Q: What does the study of a defect (r2SCAN, against HSE06's band edges) give for the point defect Hᵢ in AgCu₂NbTe₄ (#111)?
A: The defect's formation energy in mid-gap, under the growth that favours it is 2.01 eV.

Task: estimate the r²SCAN result for SnI₂ (#164).
Answer: electronic permittivity by r2SCAN 6.45

Task: estimate the r²SCAN result for SrSi₄O₉ (#12).
Answer: bulk modulus 44 GPa

Q: What does r2SCAN+rVV10 give for TlSc₂S₃ (#164)?
A: The volume is 22 Å³/atom.

Q: What does r²SCAN give for Ti₂Ni₄Pd₅Al (#123)?
A: The shear modulus is 89 GPa and the Young's modulus is 232 GPa.

Task: estimate the r2SCAN+rVV10 result for Cs₃Sc₈Zr₄O₈N₈ (#166).
Answer: volume 14 Å³/atom

Q: What does r2SCAN+rVV10 give for the (221) surface of PtSn (Pm-3m) (remark: perhaps lowered by a distortion)?
A: The surface energy is 0.2 J/m2.

Task: estimate the r2SCAN+rVV10 result for Ba₂(PO₄)I (#57).
Answer: volume 20 Å³/atom

Q: What does r2SCAN, by a search for non-collinear orders give for YMnGe (Pnma)?
A: The net moment with spins free to turn is 0.00 μB per formula unit.

Task: estimate the HSE result for Ca₄Nb₂O₉ (#165).
Answer: calculated least direct gap 5.60 eV

Q: What does r²SCAN give for Pd₂SbAs₂P(010) surface (#29) (remark: on (010), next to As)?
A: The barrier to splitting gaseous H2S in r2SCAN is 0.36 eV, the barrier to splitting adsorbed H2S in r2SCAN is 0.51 eV, the transition-state energy for splitting H2S in r2SCAN is 0.36 eV and the energy of H2S's fragments side by side in r2SCAN is -0.63 eV.

Q: What does GGA-PBEsol give for defect pyrochlore TlNbO₃?
A: The density is 7.64 g/cm³ and the energy above competing phases is -29 meV/atom.